[r²SCAN with HSE06 band edges] barium cadmium tantalate (P-3m1), W at the Ta position (remark: further charges may be stable): donor level (0/+) above Ev = 4.02 eV, donor level (0/+) below Ec = 1.07 eV, acceptor level (-/0) above Ev = 4.36 eV, acceptor level (-/0) below Ec = 0.74 eV, double acceptor level (2-/-) above Ev = 4.60 eV, double acceptor level (2-/-) below Ec = 0.50 eV
[DFT-r2SCAN] amorphous Ta2O5, Ni on Ta's site, mean over sites (remark: the same calculation in HSE06 failed its lab check; a learned potential made the glass): triple acceptor level (3-/2-) above Ev = 1.75 eV, transition level (4-/3-) above Ev = 3.91 eV
[DFT-HSE06] Sr2Sn (Pnma), interstitial Sn: donor level (0/+) above Ev = 0.10 eV, donor level (0/+) below Ec = 0.49 eV, acceptor level (-/0) above Ev = 0.48 eV, acceptor level (-/0) below Ec = 0.11 eV, double acceptor level (2-/-) above Ev = 0.51 eV, double acceptor level (2-/-) below Ec = 0.08 eV
[DFT-HSE06] α-quartz GeO2 (P3121), F on O's site next to interstitial H (remark: F_O–H_i(-2) has rearranged away from the named sites; the host may rearrange around F_O–H_i(-2); at or just beyond a band edge in HSE06): transition level (2-/0) above Ev = 5.64 eV, transition level (2-/0) below Ec = -0.09 eV
[r²SCAN with HSE06 band edges] ordered Hf0.5Ti0.5O2 (P-1), Al at the Hf position: triple donor level (2+/3+) above Ev = 0.07 eV
[DD-RSH-CAM] copper phosphide (Cu2P7) (C2/m), Si at the P position, site 8j at 0.02 0.25 0.58: acceptor level (-/0) above Ev = 0.29 eV, acceptor level (-/0) below Ec = 0.98 eV
[DFT-HSE06] In2Si2O7 (C2/m), In on Si's site (remark: further charges may be stable): donor level (0/+) above Ev = 0.39 eV, donor level (0/+) below Ec = 4.32 eV
[DFT-HSE06] amorphous TiO2, interstitial H, mean over sites (remark: this method failed its lab check; a learned potential made the glass; the carrier often lies away from the defect): acceptor level (-/0) above Ev = 3.68 eV, acceptor level (-/0) below Ec = 0.56 eV, transition level (-/+) above Ev = 3.62 eV, transition level (-/+) below Ec = 0.62 eV
[r²SCAN with HSE06 band edges] Hf2ON2 (I4/mmm), N vacancy (remark: further charges may be stable): donor level (0/+) above Ev = 2.99 eV
[DFT-HSE06] scandium indium selenide (ScInSe2) (R3m), In self-interstitial: acceptor level (-/0) above Ev = 0.00 eV, acceptor level (-/0) below Ec = 0.40 eV
[DFT-HSE06] germanium(II) sulfide (P2_1/m), Ge monovacancy (remark: The perfect crystal gains by a distortion that a defect or a carrier set off in another calculation, so it is probably unstable at 0 K, and these numbers are for the undistorted form): acceptor level (-/0) above Ev = 0.00 eV, acceptor level (-/0) below Ec = 0.47 eV, double acceptor level (2-/-) above Ev = 0.03 eV, double acceptor level (2-/-) below Ec = 0.44 eV
[DD-RSH-CAM] barium gallium tin hydride (BaGaSnH) (P3m1), Sn monovacancy: acceptor level (-/0) above Ev = 0.35 eV, acceptor level (-/0) below Ec = 0.47 eV, double acceptor level (2-/-) above Ev = 0.46 eV, double acceptor level (2-/-) below Ec = 0.36 eV